Calculated properties

Crystal, Symmetry, Case, Theory, Atomic volume [Å^3/atom]
Mg2BeCd3Te6, P3m1, -0.5% biaxial strain in the (0001) plane, PBEsol, 31.7